compound  space group  system  functional  calculated energy gap [eV]  experiment
ordered W0.5Mo0.5N  P-6m2  (0001)-plane biaxial strain: +2.4%, cell clamped out of plane  vdW-DF-C09  0.00  -
Ta2O5  Cmmm  uniaxial strain ε = +4.5% along [001]  HSE06@PBE  3.73  unstrained Ta2O5 (phase not stated): band gap 4.0 eV